Computed values

r2SCAN gives Ca3Pt3Ge (C2/m) a nearest neighbours (Pt–Ge) of 2.46 Å, a nearest neighbours (Pt–Pt) of 2.67 Å, a nearest neighbours (Ca–Pt) of 2.99 Å and a nearest neighbours (Ca–Ge) of 3.04 Å. r2SCAN+rVV10 predicts that triclinic C14H21N3OS (P-1, #2) has a mean Bader basin volume (C) of 9.3 Å³, a mean Bader basin volume (H) of 6.2 Å³, a mean Bader basin volume (O) of 17.5 Å³, a mean Bader basin volume (N) of 13.6 Å³ and a mean Bader basin volume (S) of 31.7 Å³. r2SCAN+U predicts that triclinic NpFe2CaO6 (P1, #1) has a volume of 12.7 Å³ per atom. r2SCAN+U gives Sr2NiPtO6 (Cm) a density of 7.13 g/cm³. r2SCAN predicts that orthorhombic Al4FeZr (Pmma, #51) has an elastic constant (C11) of 158 GPa, an elastic constant (C12) of 80.5 GPa, an elastic constant (C13) of 76.5 GPa, an elastic constant (C22) of 210 GPa, an elastic constant (C23) of 58.9 GPa and an elastic constant (C33) of 227 GPa. r2SCAN predicts that ThPa2Fe (Cmcm) has a width of hyperbolic range of 0.00 eV and a mean interband ε2 from 800 to 2500 nm of 77. r2SCAN+rVV10 predicts that CuSnTe2 (P2/m) has an interband ε2 (0.5 eV) of 29, an interband ε2 (0.75 eV) of 22, an interband ε2 (1 eV) of 16, an interband ε2 (1.25 eV) of 15, an interband ε2 (1.5 eV) of 14 and an interband ε2 (2 eV) of 15. r2SCAN gives orthorhombic Co2U3Ge7 (Cmmm, #65) a states at the Fermi level per eV per atom of its element (U 6d) of 0.21, a states at the Fermi level per eV per atom of its element (U 5f) of 0.81, a states at the Fermi level per eV per atom of its element (Co 3d) of 0.41, a states at the Fermi level per eV per atom of its element (Ge 4s) of 0.016 and a states at the Fermi level per eV per atom of its element (Ge 4p) of 0.11.